First-principles data

A (110)-oriented surface of ordered ZnSiAs1.5P0.5 [C2, No. 5] (half a plane of Zn termination above As, from the bulk band edges) was studied in HSE06, where its E_vac − E_CBM equals 3.76 eV. Within r2SCAN, a (103)-oriented surface of Sr2Ti2As2OF2 [I4/mmm, No. 139] (As termination above F, from the bulk band edges) is found to have an E_vac − E_CBM of 3.49 eV.